Computed values

Ti2AlN [P6_3/mmc, no. 194], diffusion of interstitial O, in the slowest direction, along [001]; r2SCAN + harmonic transition-state theory (remark: not checked against measurements; one saddle of the network is mostly a move of host atoms, with an assumed prefactor); log10 of the diffusion coefficient in m²/s at 100 °C: -80.9; log10 of the diffusion coefficient in m²/s at 400 °C: -47.2; log10 of the diffusion coefficient in m²/s at 800 °C: -31.6; diffusion Ea (local Arrhenius slope, 400 °C): 5.60 eV; log10 D0 (D0 in m²/s, T = 400 °C): -5.3
Ni2Al3 [P-3m1], C migration by the interstitial mechanism, in the slowest direction, along [001]; r2SCAN+rVV10 + harmonic transition-state theory on rescaled r2SCAN geometries and vibrations (remark: not checked against measurements); log10 of the diffusion coefficient in m²/s at 100 °C: -18.8; log10 of the diffusion coefficient in m²/s at 400 °C: -13.4; log10 of the diffusion coefficient in m²/s at 800 °C: -10.9; log10 D0 (D0 in m²/s, T = 400 °C): -6.6
Ni [Fm-3m, no. 225], diffusion of interstitial S, ferromagnetic; RPBE + harmonic transition-state theory (remark: not checked against measurements; most of the impurity would be trapped at vacancies, so a measured diffusivity would be lower); log10 of the diffusion coefficient in m²/s at 100 °C: -20.1; log10 of the diffusion coefficient in m²/s at 400 °C: -13.5; log10 of the diffusion coefficient in m²/s at 800 °C: -10.4; diffusion Ea (local Arrhenius slope, 400 °C): 1.09 eV; log10 D0 (D0 in m²/s, T = 400 °C): -5.3
TaSi2 [P6_222, no. 180], diffusion of interstitial S, at rest S takes a site of Si and pushes that atom out, in the fastest direction, along [001]; PBEsol + harmonic transition-state theory on rescaled r2SCAN geometries and vibrations (remark: not checked against measurements; one saddle of the network is mostly a move of host atoms, with an assumed prefactor; most of the impurity would be trapped at vacancies, so a measured diffusivity would be lower; reaching this path from the most stable site may cost more); log10 of the diffusion coefficient in m²/s at 100 °C: -15.9; log10 of the diffusion coefficient in m²/s at 400 °C: -12.0; log10 of the diffusion coefficient in m²/s at 800 °C: -10.3; diffusion Ea (local Arrhenius slope, 400 °C): 0.62 eV; log10 D0 (D0 in m²/s, T = 400 °C): -7.4
TiC [Fm-3m, no. 225], diffusion of interstitial O, at rest O takes a site of C and pushes that atom out; r2SCAN + harmonic transition-state theory (remark: not checked against measurements; a lower path may have been missed; most of the impurity would be trapped at vacancies, so a measured diffusivity would be lower); log10 of the diffusion coefficient in m²/s at 100 °C: -65.8; log10 of the diffusion coefficient in m²/s at 400 °C: -39.9; log10 of the diffusion coefficient in m²/s at 800 °C: -27.9; diffusion Ea (local Arrhenius slope, 400 °C): 4.30 eV; log10 D0 (D0 in m²/s, T = 400 °C): -7.8
Ta2N [P-31m, no. 162], diffusion of interstitial P, at rest P takes a site of N and pushes that atom out, in the fastest direction, within the (001) plane; PBEsol + harmonic transition-state theory on rescaled r2SCAN geometries and vibrations (remark: not checked against measurements; the lowest interstitial has a host atom off its site, which may take a high barrier to reach; in the undisturbed crystal it would dissolve less, bind to vacancies more strongly and perhaps move faster; one saddle of the network is mostly a move of host atoms, with an assumed prefactor; reaching this path from the most stable site may cost more); log10 of the diffusion coefficient in m²/s at 100 °C: -42.0; log10 of the diffusion coefficient in m²/s at 400 °C: -26.3; log10 of the diffusion coefficient in m²/s at 800 °C: -19.0; diffusion Ea (local Arrhenius slope, 400 °C): 2.61 eV; log10 D0 (D0 in m²/s, T = 400 °C): -6.7